Simulation summary

PBEsol gives B19 WIr (+2.25% shear strain between [001] and [100]) a D(E) averaged from about 0.2 eV below to about 0.2 eV above EF of 0.611 states/eV per atom, a mean carrier speed at the Fermi energy of 5.511 10⁵ m/s, an energy difference ΔE with respect to the unstrained lattice of 4.335 meV per atom and a σ_shear of 4.190 GPa.
GAM predicts that TaW5Cr (Fmm2) has a D(E) averaged from about 0.2 eV below to about 0.2 eV above EF of 0.474 states/eV per atom.
PBEsol predicts that hexagonal B2 Ir3 U1 (P6/mmm) (+1.5% uniaxial strain along [0001]) has a D(E) averaged from about 0.2 eV below to about 0.2 eV above EF of 1.157 states/eV per atom, a spin polarization around the Fermi energy of 75.44 %, a largest single-site spin moment (m_max) of 1.767 Bohr magnetons, an energy difference ΔE with respect to the unstrained lattice of 1.889 meV per atom and an axial stress under uniaxial loading (tensile positive) of 3.432 GPa.
r2SCAN gives cubic Au2 Nb1 (Fd-3m) a D(E) averaged from about 0.2 eV below to about 0.2 eV above EF of 1.509 states/eV per atom, a shear modulus (VRH average) of 28.35 GPa, an E_VRH of 80.78 GPa, a single-crystal elastic constant C11 of 232.6 GPa, a single-crystal elastic constant C12 of 151.2 GPa and a single-crystal elastic constant C44 of 22.18 GPa.